Calculated properties

formula & symmetry & theory & result \\
\hline
cubic CrMg$_6$S$_8$ & Fm$\bar{3}$m, cubic & DFT-r2SCAN & unscreened plasma energy of free electrons 1.38 eV; lowest plasmon 1.15 eV; width of clear window above plasmon 0.00 eV; sunlight absorbed by an opaque piece 82 %; daylight through a 10 nm film 91 %; mean interband ε2 from 800 to 2500 nm 4.3 \\
ScNi2Zn3 & P6/mmm & DFT-r2SCAN & unscreened plasma energy of free electrons 5.74 eV; least unscreened plasma energy over polarisations 5.04 eV; lowest plasmon 5.48 eV; plasmonic quality −ε1/ε2 at 633 nm 0.17; sunlight absorbed by an opaque piece 37 %; daylight through a 10 nm film 31 % \\
orthorhombic CaRhSr$_3$ & C222$_1$, orthorhombic & r2SCAN+rVV10 & unscreened plasma energy of free electrons 2.66 eV; least unscreened plasma energy over polarisations 2.59 eV; lowest plasmon 5.51 eV; plasmonic quality −ε1/ε2 at 633 nm 0.70; sunlight absorbed by an opaque piece 40 %; daylight through a 10 nm film 50 % \\
cubic BPt$_6$Zn$_2$ & Fm$\bar{3}$m, cubic & DFT-r2SCAN & unscreened plasma energy of free electrons 3.80 eV; lowest plasmon 23.67 eV; plasmonic quality −ε1/ε2 at 633 nm 0.43; sunlight absorbed by an opaque piece 37 %; daylight through a 10 nm film 17 %; mean interband ε2 from 800 to 2500 nm 33 \\
cubic FeRh$_2$Zn & Fm$\bar{3}$m, cubic & DFT-r2SCAN & unscreened plasma energy of free electrons 5.02 eV; lowest plasmon 18.98 eV; sunlight absorbed by an opaque piece 40 %; daylight through a 10 nm film 12 %; mean interband ε2 from 800 to 2500 nm 19 \\
monoclinic Ga$_7$Mg$_3$ & C2/m, monoclinic & DFT-r2SCAN & unscreened plasma energy of free electrons 8.26 eV; least unscreened plasma energy over polarisations 7.79 eV; lowest plasmon 13.58 eV; plasmonic quality −ε1/ε2 at 633 nm 1.7; sunlight absorbed by an opaque piece 13 %; daylight through a 10 nm film 10 % \\
Ca3RuGa3Ge2 & P-62m & DFT-r2SCAN & unscreened plasma energy of free electrons 3.44 eV; least unscreened plasma energy over polarisations 2.68 eV; lowest plasmon 14.06 eV; sunlight absorbed by an opaque piece 48 %; daylight through a 10 nm film 23 %; width of hyperbolic range 0.00 eV \\
tetragonal Ga$_2$GeY$_5$ & I4/mcm, tetragonal & DFT-r2SCAN & unscreened plasma energy of free electrons 1.74 eV; least unscreened plasma energy over polarisations 1.50 eV; lowest plasmon 13.74 eV; plasmonic quality −ε1/ε2 at 633 nm 0.33; sunlight absorbed by an opaque piece 48 %; daylight through a 10 nm film 42 % \\
NdCrGe3 & P63/mmc & DFT-r2SCAN & unscreened plasma energy of free electrons 2.18 eV; least unscreened plasma energy over polarisations 1.36 eV; lowest plasmon 16.00 eV; sunlight absorbed by an opaque piece 46 %; daylight through a 10 nm film 15 %; width of hyperbolic range 0.00 eV \\
tetragonal Ca$_2$Sb & P4/nmm, tetragonal & r2SCAN+rVV10 & unscreened plasma energy of free electrons 1.28 eV; least unscreened plasma energy over polarisations 1.16 eV; lowest plasmon 12.76 eV; interband onset 0.90 eV; sunlight absorbed by an opaque piece 68 %; daylight through a 10 nm film 48 % \\
TiTaMoGa & P4mm & DFT-r2SCAN & unscreened plasma energy of free electrons 3.11 eV; least unscreened plasma energy over polarisations 3.03 eV; lowest plasmon 20.43 eV; sunlight absorbed by an opaque piece 43 %; daylight through a 10 nm film 15 %; width of hyperbolic range 0.00 eV \\
rhombohedral Au$_2$Ga$_2$Ni$_3$ & R$\bar{3}$m, rhombohedral & DFT-r2SCAN & unscreened plasma energy of free electrons 5.81 eV; least unscreened plasma energy over polarisations 5.51 eV; lowest plasmon 13.20 eV; plasmonic quality −ε1/ε2 at 633 nm 0.53; sunlight absorbed by an opaque piece 36 %; daylight through a 10 nm film 37 % \\
tetragonal TiZr$_8$ & I4/mmm, tetragonal & DFT-r2SCAN & unscreened plasma energy of free electrons 4.97 eV; lowest plasmon 9.92 eV; plasmonic quality −ε1/ε2 at 633 nm 0.35; sunlight absorbed by an opaque piece 36 %; daylight through a 10 nm film 26 %; width of hyperbolic range 0.00 eV \\
tetragonal In$_2$NbRh$_3$ & P4/mmm, tetragonal & DFT-r2SCAN & unscreened plasma energy of free electrons 4.81 eV; least unscreened plasma energy over polarisations 4.50 eV; lowest plasmon 12.55 eV; plasmonic quality −ε1/ε2 at 633 nm 0.06; sunlight absorbed by an opaque piece 41 %; daylight through a 10 nm film 23 % \\
tetragonal Fe$_5$Ni & P4/mmm, tetragonal & DFT-r2SCAN & unscreened plasma energy of free electrons 6.65 eV; least unscreened plasma energy over polarisations 6.21 eV; lowest plasmon 8.75 eV; plasmonic quality −ε1/ε2 at 633 nm 0.14; sunlight absorbed by an opaque piece 36 %; daylight through a 10 nm film 22 % \\
hexagonal CuPbSm & P6$_3$/mmc, hexagonal & DFT-r2SCAN & unscreened plasma energy of free electrons 2.85 eV; least unscreened plasma energy over polarisations 2.01 eV; lowest plasmon 13.33 eV; plasmonic quality −ε1/ε2 at 633 nm 0.15; sunlight absorbed by an opaque piece 47 %; daylight through a 10 nm film 34 % \\